Computed values

bare α-quartz SiO2(0001), closed by siloxane bridges, etch step (*O)2SiF2 + H2O(g) → (*O)SiF2(OH) + *OH (H2O breaking the Si-O back bond; once the site has reacted with 2 HF), 1.44 nm² cell; transition-state theory on ωB97M-V//r2SCAN+rVV10 with a CCSD(T) cluster correction (remark: r2SCAN+rVV10 missed its lab check on barriers); base-10 logarithm of the forward rate per unoccupied site in s⁻¹, from the gas at 1 Torr, 25 °C -13.1; base-10 logarithm of the forward rate per unoccupied site in s⁻¹, from the gas at 1 Torr, 250 °C -7.0; base-10 logarithm of the forward rate per unoccupied site in s⁻¹, from the gas at 1 Torr, 600 °C -3.6; log10 of the unimolecular rate constant in s⁻¹ at 25 °C, adsorbed state to transition state -8.2; log10 of the unimolecular rate constant in s⁻¹ at 250 °C, adsorbed state to transition state -0.3; log10 of the unimolecular rate constant in s⁻¹ at 600 °C, adsorbed state to transition state 3.8
hydroxylated monoclinic HfO2(001), with 7.6 bridging OH per nm², N atom (bonded to 2 C, and to Hf of the surface) of intact adsorbed pyridine, coverage 0.95 per nm²; r2SCAN ΔSCF on r2SCAN+rVV10 geometries (remark: not checked against measurements); ΔBE(N 1s) relative to N bonded to 2 C in gaseous pyridine 0.34 eV; initial-state part of the N 1s shift (relative to N bonded to 2 C in gaseous pyridine) 1.76 eV; final-state (screening) part of the N 1s shift (relative to N bonded to 2 C in gaseous pyridine) -1.42 eV